DFT results

When the (001) surface of TaMoB (Cmcm) (4.7 Å film) is calculated with BEEF-vdW (remark: doubtful: it includes the strain energy of another functional's geometry), the E_surf is 3.65 J m-2. When a Hf₂RuSi₂(100) slab (#127) (18.8 Å thin film) is calculated with MACE-MPA-0 (machine-learned potential), the E_surf is 2.20 J m-2. We ran HSE06 on a NiAuZn₃(010) slab (#11) (7.3 Å thin film) (remark: doubtful: it includes the strain energy of another functional's geometry) and found that its E_surf is 1.28 J m-2. We ran HSE06 on an ordered MgS₀.₈Se₀.₂(100) slab (#139) (7.4 Å thin film) and found that its E_surf is 0.83 J m-2. We ran EAM (force field) on the (110) surface of Ta3W4Mo (P4/mmm) (4.5 Å film) and found that its E_surf is 2.21 J m-2. When an Y₂CuSe(100) slab (#63) (7.7 Å thin film) is calculated with PET-OMAD-S (machine-learned potential), the E_surf is 1.12 J m-2. When a Ni₂Ge₃O₈(110) slab (#12) (14.6 Å thin film) is calculated with HSE06, the E_surf is 1.25 J m-2. We ran MACE-MPA-0 (machine-learned potential) on the (110) surface of BaScAgS2Se (Cmcm) (7.7 Å film) and found that its E_surf is 0.35 J m-2.